[Ca(H$_{3}$SiO$_{4}$)(H$_{2}$O)$_{6}$]⁺(aq), pentagonal bipyramidal, singlet, ligand bound by 1 O, protonated at O ×3; ligand, in any protonation state: silicate | ωB97M-V/SMD//B3LYP-D4 with no outer waters | Ca–O(ligand) Wiberg bond index: 0.06 | smallest Ca–O(water) Wiberg bond index (WBI): 0.04 | WBI_max(Ca–OH₂): 0.07